Compound, Symmetry, experiment, Method, Remark, Formation energy [eV per atom]
La₃PdGa₅, "P-62m, hexagonal", -, GGA-PBEsol, -, -0.69
AgCuSe (copper silver selenide), "P6₃/mmc, hexagonal", -, PET-MAD-S 1.6 (machine-learned potential), -, -0.05
MnPtSeS₃, "Cm, monoclinic", -, LDA, doubtful: it includes the strain energy of another functional's geometry, -0.54
Cr₂FeCo₉N₃, "P-3m1, trigonal", -, MS-B86bl, -, 0.10
SnSi8C, R3m, -, PET-OMat-S (machine-learned potential), -, 0.28
MoCrPt₆, "P4/mmm, tetragonal", -, SevenNet-l3i5 (machine-learned potential), -, -0.25
Zr₂TiNi₂Si₃, "Cmc2₁, orthorhombic", -, r²SCAN+rVV10, -, -0.91
Ag4Cu5Al3, P3m1, -, LDA, doubtful: it includes the strain energy of another functional's geometry, -0.06
Ba₂Ca₂Hg₄BiSb₃, "Cm, monoclinic", -, N12, doubtful: it includes the strain energy of another functional's geometry, -0.54
Mg2PtPd3, Cmmm, -, HSE, -, -0.72
CaCu₂S₂, "P-3m1, trigonal", -, SCAN, doubtful: it includes the strain energy of another functional's geometry, -1.10
GeSn₄S₇Se₃, "P3m1, trigonal", -, r²SCAN+rVV10, -, -0.46
YRuAu, "Imma, orthorhombic", -, r²SCAN, -, -0.47
CdSiO₃ (cadmium metasilicate), "Pmma, orthorhombic", CdSiO3 (phase not stated): formation enthalpy -284.5 kcal/mol (298 K), SOGGA, doubtful: it includes the strain energy of another functional's geometry, -1.97
α-LiBi, -, -, r²SCAN, -, -0.41
Y4AsN2Se, P2/m, -, LDA, -, -1.89
Sc2Sb2Se3Te3, Imm2, -, OFR2, doubtful: it includes the strain energy of another functional's geometry, -0.63
Mg₄Te₂I₃Br, "Cm, monoclinic", -, PBEsol+D3, -, -1.39
LiSb₃O₄F₂, "Amm2, orthorhombic", -, r²SCAN+D4, -, -1.77
Ga₄BSbAs₄, "Imm2, orthorhombic", -, GGA-PBEsol, -, -0.11
FeCo2InN, P4/mmm, -, PET-OMat-S (machine-learned potential), -, -0.07
La₂Ir₃CuGa₄, "P-4m2, tetragonal", -, LDA, doubtful: it includes the strain energy of another functional's geometry, -0.62
KNaBeGeCl6, R3, -, r²SCAN, -, -1.61
BiTaO₄ (bismuth tantalate), "C2/m, monoclinic", -, MACE-MPA-0 (machine-learned potential), doubtful: it includes the strain energy of another functional's geometry, -2.08